Within LAK, MgIr2O6 [P-421m] (remark: doubtful: it includes the strain energy of another functional's geometry) is found to have a ΔE vs. P42/mnm order of 73.16 meV per atom.
Within SCAN+rVV10, Pt3Se2 [R32] is found to have a density of electronic states g(E) within roughly 0.2 eV on either side of the Fermi level of 0.332 states/eV per atom.
Within BEEF-vdW, orthorhombic Nb4Ag [Fmmm] is found to have a density of electronic states g(E) within roughly 0.2 eV on either side of the Fermi level of 0.900 states/eV per atom.
orthorhombic Sc2PbSb [Cmcm] was studied in GGA-PBEsol, where its lowest Γ-point phonon frequency excluding acoustic modes (imaginary reported as negative) equals 31.21 1/cm.